DFT results

## rhombohedral Li₄NaNBr₂ (112̄0) [R3̄m, no. 166], t_film = 3.8 Å
PBEsol results
calculated smallest valence-to-conduction band gap at the same k-point: 1.060 eV

## FrK2NbO4 [I-42m]
HSE06 results
calculated smallest valence-to-conduction band gap at the same k-point: 5.076 eV